First-principles data

compound & case & method & remark & passivation reaction energy (negative if exothermic) exchanging atoms with grey As and graphite (Fermi level at mid-gap of 4H-SiC) [eV] \\
\hline
As substituting for the C atom at a dangling-bond site (three Si back bonds) near the interface between SiO$_{2}$ and the polar faces of 4H-SiC & 0.9 Å deep in 4H-SiC, interface 2, C-face (000$\bar{1}$) 4H-SiC/SiO$_{2}$ & r²SCAN & one site in one model; not checked against measurements & -0.34 \\